First-principles data

LiBaMgAlGeN4 in I-4, tetragonal by r2SCAN -> shear modulus μ 72 GPa, modulus of elasticity in tension 178 GPa
LiCdAlF6 in P6322, hexagonal by vdW-DF-cx -> calculated bandgap energy 5.2 eV
FrRbS in P-62m, hexagonal, (11-20) surface plane by HSE06, as a correction to r2SCAN+rVV10 -> HSE06 ionization potential 2.54 eV, EA (HSE06, most stable surface) 0.03 eV
FeSiN2 in Pna21, orthorhombic by r2SCAN -> magnetic moment 0.0 μB per atom